Computed values

Within r²SCAN+rVV10, harmonic, GeTeSe (I212121) is found to have a lowest optical phonon at Γ (negative if imaginary) by r2SCAN of 33 cm⁻¹, a highest phonon at Γ without the LO shift by r2SCAN of 279 cm⁻¹, a lowest phonon among the waves that double the cell (negative if imaginary) by r2SCAN of 23 cm⁻¹, a most imaginary phonon (negative, or 0 if there is none) by r2SCAN of 0 cm⁻¹, a top of the phonon spectrum by r2SCAN of 298 cm⁻¹ and a mean phonon frequency by r2SCAN of 139 cm⁻¹.

MnAl (Pnma, #62) (without spin polarization) was studied in r2SCAN, where its volume equals 12.2 Å³ per atom.

Li4Ta4O9 (P-31m, #162) was studied in r2SCAN, where its energy of formation equals -2.65 eV per atom.

MnCo2Pt3 (Cmmm, #65) was studied in r2SCAN, where its shear modulus equals 89 GPa and its Young's modulus equals 232 GPa.

an YPd4Cu6Au2(001) slab (Cm, #8) was studied in r2SCAN, where its surface energy equals 1.47 J/m².

Mn3In2Cl8 (P6_3/mmc, #194) was studied in r²SCAN+rVV10, where its volume equals 26.7 Å³ per atom.

Sr4SmAsS4 (I4/m, #87) was studied in r²SCAN+rVV10 (remark: 4f moments left out), where its net moment equals 0.00 μB per atom.

Within r2SCAN, YCu4Be (P-6m2, #187) is found to have a shear modulus of 44.8 GPa and a Young's modulus of 119 GPa.